Calculated properties

We ran DFT (r2SCAN) on Na2PtS3 [C2/m] and found that its electron density-of-states effective mass is 1.6 m₀, its effective density of states in the conduction band at 300 K is 5.1e+19 per cm³, its ΔE to next CB is 0.16 eV, its hole effective mass mp* is 4.8 m₀, its mdh* is 7.1 m₀ and its effective density of states in the valence band at 300 K is 4.8e+20 per cm³.